{"compound": "tetragonal AuIrTi₄", "space_group": "P4/mmm, No. 123", "method": "r2SCAN-L", "ΔHf [eV/atom]": -0.52}
{"compound": "cubic ordered Sr₀.₇₅Ca₀.₂₅Cl₂", "space_group": "Pm-3m, No. 221", "method": "PBEsol+D3", "electron effective mass m* [mₑ]": 0.47}
{"compound": "hexagonal GaKSi", "space_group": "P6₃/mmc, No. 194", "method": "r2SCAN meta-GGA", "remark": "without LO-TO splitting", "highest-frequency Γ mode without LO–TO splitting [cm⁻¹]": 381}
{"compound": "tetragonal WZr₄", "space_group": "I4/m, No. 87", "method": "EAM (force field)", "lowest optical phonon frequency at Γ (imaginary shown as negative) [cm⁻¹]": 86.14}
{"compound": "monoclinic Ga₂In₂STe₅", "space_group": "Cm, No. 8", "method": "PBEsol+D3(BJ)", "remark": "doubtful: it includes the strain energy of another functional's geometry", "ΔH_mix relative to InGaS₃ (Cmc21) and InGaTe₃ (Cmc21) [meV/atom]": 35.78}
{"compound": "YNbN2", "space_group": "P63/mmc", "method": "r2SCAN meta-GGA", "remark": "without LO-TO splitting", "highest-frequency Γ mode without LO–TO splitting [cm⁻¹]": 672}
{"compound": "monoclinic O₈SSeTe₂", "space_group": "Cm, No. 8", "system": "(010) in-plane biaxial strain of +2%", "method": "HSE06 hybrid DFT", "theoretical electronic band gap [eV]": 4.24}
{"compound": "tetragonal GaZnZr₄", "space_group": "I422, No. 97", "method": "PET-OMAD-S (machine-learned potential)", "remark": "doubtful: it relaxed to a cell whose proportions differ from the given one's by over 8%", "atomic volume [Å³ per atom]": 19.5}
{"compound": "trigonal GeMgN₂", "space_group": "P3m1, No. 156", "method": "LDA (VWN)", "remark": "doubtful: the gap is so narrow that the bands may be inverted", "electron effective mass m* [mₑ]": 0.12}
{"compound": "monoclinic Ge₂SSeTe₂", "space_group": "Cm, No. 8", "method": "r2SCAN+D3(BJ)", "atomic volume [Å³ per atom]": 32.2}
{"compound": "Pd2S2IBr3", "space_group": "Pm", "method": "rVV10", "lowest optical phonon frequency at Γ (imaginary shown as negative) [cm⁻¹]": -81.21}
{"compound": "AgGa2Ge", "space_group": "P4/mmm", "method": "DFT (PBEsol)", "ρλ perpendicular to the c-axis [10⁻¹⁶ Ω m²]": 7.809, "ρλ figure of merit for c-axis transport [10⁻¹⁶ Ω m²]": 7.162, "VRH Poisson's ratio": 0.444, "polycrystalline longitudinal elastic wave velocity vl [km/s]": 3.442, "speed of sound (shear waves, polycrystal) [km/s]": 1.090, "θD from the mean sound velocity [K]": 142.1}